Task: estimate the PBEsol result for zinc metasilicate (Ibam, no. 72) (uniaxial [100] strain of -0.75%).
Answer: d_max from Si to its first coordination shell 1.631 Å and ⟨ε⊥⟩ 0.299 %

Q: What does PBE give for C49 TiSi2 (Cmcm) (+1% biaxial strain in the (010) plane)?
A: The d_max from Si to its first coordination shell is 2.824 Å and the perpendicular strain ε⊥ along the (010) normal is -0.625 %.

Task: estimate the PBE result for Ge₃O₈Si (C2, no. 5) (-0.8% (010) biaxial strain).
Answer: d_max from Si to its first coordination shell 1.637 Å and perpendicular strain ε⊥ along the (010) normal 0.355 %

Task: estimate the PBE result for Ge₇Si (Pmm2, no. 25) (+1% (001) biaxial strain).
Answer: d_max from Si to its first coordination shell 2.472 Å and perpendicular strain ε⊥ along the (001) normal -0.401 %

Task: estimate the PBEsol result for Ge₂NbSi₂Ti₃ (Pmmm, no. 47) (uniaxial [010] strain of +0.75%).
Answer: d_max from Si to its first coordination shell 2.937 Å and ⟨ε⊥⟩ -0.162 %

Q: What does r2SCAN give for Si7C (Amm2) (-3.6% biaxial strain in the (001) plane)?
A: The d_max from Si to its first coordination shell is 2.359 Å and the perpendicular strain ε⊥ along the (001) normal is 2.573 %.

Task: estimate the PBEsol result for Al₂Ba₃Si₂ (Immm, no. 71) (+2% (010) biaxial strain).
Answer: d_max from Si to its first coordination shell 2.560 Å and perpendicular strain ε⊥ along the (010) normal -1.198 %

Task: estimate the PBEsol result for Si₈Ti₇Zr (Amm2, no. 38) (-2.4% (100) biaxial strain).
Answer: d_max from Si to its first coordination shell 3.004 Å and perpendicular strain ε⊥ along the (100) normal 2.455 %